Calculated properties

Within PBE0-D3(BJ)/SMD//B3LYP-D4, the aqueous cleavage of the Si-Si bond of SiH(OSiH3)(SiH3)-SiH3 (a cluster model of silicon's native oxide) by water (helped by NH3) (microsolvated by 3 extra waters, 1 mol/L etchant, associative route) (remark: this method missed its lab check; the change with temperature is unreliable) is found to have a common logarithm of the transition-state theory (TST) rate per bond per second in 1 molar etchant at 80 °C of 3.3.

Within LC-ωPBE-D3(BJ)/SMD//B3LYP-D4, Zr-O bond breaking by HF(aq) in ZrO2 modeled as a Zr(OH)3-OZr(OH)3 cluster (with 6 extra explicit water molecules and 1 M etchant, route where the new group first attaches to the metal) (remark: this method missed its lab check; the change with temperature is unreliable; the vibrations don't confirm a saddle; the metal has fewer neighbors than in many solids, so may react far more easily than its film; the metal may hold too few waters; ωB97M-V's barriers on metals are below measured ones; forms with a further bridge, which can be much lower, were left out) is found to have a common logarithm of the transition-state theory (TST) rate per bond per second in 1 molar etchant at 80 °C of 6.0.

the aqueous cleavage of the Si-Cl bond of SiH3-Cl by HF (3 further explicit waters, etchant at 1 mol/L, associative path) was studied in r²SCAN-D4/SMD//B3LYP-D4 (remark: this method missed its lab check; the change with temperature is unreliable), where its common logarithm of the transition-state theory (TST) rate per bond per second in 1 molar etchant at 80 °C equals 8.3.

Within LC-ωPBE-D3(BJ)/SMD//B3LYP-D4, the aqueous cleavage of the Si-O bond of Si(OSiH3)2(O⁻)-OSiH3 (a cluster model of SiO2 in an alkali) by water (3 further explicit waters, in pure water, associative path) (remark: this method missed its lab check; the change with temperature is unreliable) is found to have a log₁₀(k_TST/s⁻¹) per bond (pure H₂O, 80 °C) of 1.4 and a log₁₀(k_TST/s⁻¹) per bond (pure H₂O, 160 °C) of 3.2.

Within PBE0-D3(BJ)/SMD//B3LYP-D4, acid-assisted (H3O⁺) Si–N bond breaking by H2O at Si(NH2)2-NH in the Si3N4 model ring Si(NH2)2NH(SiH2NH)3 in aqueous medium (microsolvated by 3 extra waters, 1 mol/L etchant, associative route) (remark: this method missed its lab check; the change with temperature is unreliable; probably overstates the barrier, as another protonated group would leave first; ωB97M-V's Si-N barriers are far below those from measured etch rates) is found to have a common logarithm of the transition-state theory (TST) rate per bond per second in 1 molar etchant at 80 °C of 2.8 and a common logarithm of the transition-state theory (TST) rate per bond per second in 1 molar etchant at 160 °C of 4.6.

Within PBE0-D3(BJ)/SMD//B3LYP-D4, aqueous-phase scission of the silicon–germanium bond in SiH2(GeH3)-GeH3 (a molecular model for SiGe) by the HF2⁻ ion (microsolvated by 4 extra waters, 1 mol/L etchant, associative route) (remark: this method missed its lab check; the change with temperature is unreliable; ωB97M-V's barriers for Ge and SiGe are far above those from measured etch rates) is found to have a common logarithm of the transition-state theory (TST) rate per bond per second in 1 molar etchant at 80 °C of -2.0.

Within PBE0-D3(BJ)/SMD//B3LYP-D4, Si–N bond scission by NH4⁺/HF2⁻ in water for the Si(NHSiH3)(NH2)2-NHSiH3 cluster model of silicon nitride (1 M pre-complexed etchant, +3 explicit H2O, associative route) (remark: this method missed its lab check; the change with temperature is unreliable; probably overstates the barrier, as another protonated group would leave first; ωB97M-V's Si-N barriers are far below those from measured etch rates) is found to have a log10 of the reaction rate per bond in 1/s from the Eyring equation at 80 °C with the preassociated etchant complex at 1 M of 5.8.

In–O bond cleavage in In(OH)2(H2O)-OIn(OH)2(H2O) (In2O3 cluster model) by acetic acid in aqueous solution (with 3 extra explicit water molecules and 1 M etchant, route where the new group first attaches to the metal) was studied in ωB97M-V/C-PCM//B3LYP-D4 (remark: this method missed its lab check; the change with temperature is unreliable; the metal has fewer neighbors than in many solids, so may react far more easily than its film; the metal may hold too few waters; ωB97M-V's barriers on metals are below measured ones; forms with a further bridge, which can be much lower, were left out), where its common logarithm of the transition-state theory (TST) rate per bond per second in 1 molar etchant at 80 °C equals 6.8.

the aqueous cleavage of the Si-N bond of Si(OPO(OH)2)(OH)2-NHSiH3 (a cluster model of nitride in phosphoric acid) by HO2⁻ (keeping its O-O bond) (microsolvated by 3 extra waters, 1 mol/L etchant, associative route) was studied in r²SCAN-D4/SMD//B3LYP-D4 (remark: this method missed its lab check; the change with temperature is unreliable; ωB97M-V's Si-N barriers are far below those from measured etch rates), where its common logarithm of the transition-state theory (TST) rate per bond per second in 1 molar etchant at 80 °C equals 5.9.

Within PBE0-D3(BJ)/SMD//B3LYP-D4, the oxidation by aqueous ClO⁻ of the Si-Si bond at a (100)-like SiH2-Si edge site of the H-terminated Si10 cage model of silicon (extra explicit H2O: 3, etchant: 1 mol/L, reaction type: multistep oxidation) (remark: this method missed its lab check; the change with temperature is unreliable; only the oxidant's O transfer was searched, and its Cl transfer may be much faster) is found to have a common logarithm of the transition-state theory (TST) rate per bond per second in 1 molar etchant at 80 °C of 3.5.

Within r²SCAN-D4/SMD//B3LYP-D4, the aqueous cleavage of the Si-O bond of Si(CH2NH2)(OH)2-OSiH3 (a cluster model of a low-k film or a silane's monolayer) by HF with H3O⁺ (3 further explicit waters, etchant at 1 mol/L, its parts already together, associative path) (remark: this method missed its lab check; the change with temperature is unreliable) is found to have a log10 of the reaction rate per bond in 1/s from the Eyring equation at 80 °C with the preassociated etchant complex at 1 M of 9.4.

Within PBE0-D3(BJ)/SMD//B3LYP-D4, the aqueous cleavage of the Si-Si bond of SiH(OH)-Si on an edge of a ten-atom cage cut from silicon and capped with H, as on a (100) face (a cluster model of silicon) by HF with H3O⁺ (3 further explicit waters, etchant at 1 mol/L, its parts already together, associative path) (remark: this method missed its lab check; the change with temperature is unreliable) is found to have a log10 of the reaction rate per bond in 1/s from the Eyring equation at 80 °C with the preassociated etchant complex at 1 M of -3.9.